Compound  Case  Theory  Remark  Result
freestanding Hf$_{0.5}$Zr$_{0.5}$O$_2$ membrane with (011) faces and 8 cation layers, derived from the polar oIII polymorph (Pca2_1)  polar axis: c, ordering: alternate Hf and Zr planes, adsorbate loading per face: 1 H$_2$O per 37 Å²  r2SCAN+rVV10  this method missed its lab check; includes the effect of the field from its faces' net charge; the bare film is only metastable; it may have no barrier to the lower form; only metastable  adsorption energy per H$_2$O relative to the bare film (negative if favorable) -2.055 eV
a free-standing (101) film of 8 cation layers cut from polar orthorhombic (Pca21) HfO2  polar axis c, with 1 × (O replaced by N on the positive face and O replaced by F on the negative face) per 36 Å² cell  LDA on r2SCAN+rVV10 geometries  not checked against measurements; the bare film is only metastable  energy change from the bare film (per pair of charges put on the faces, taking up HF and NH3 and giving off H2O, negative if favorable) -0.334 eV
freestanding ZrO$_2$ membrane with (001) faces and 6 cation layers, derived from the polar oIII polymorph (Pca2_1)  substitutional N (positive side) and F (negative side) on O sites, 1 of each per 27 Å², polar c-axis  LDA on r2SCAN+rVV10 geometries  not checked against measurements; rough, as the bare film leaves this phase  energy change from the bare film (per pair of charges put on the faces, taking up HF and NH3 and giving off H2O, negative if favorable) 1.835 eV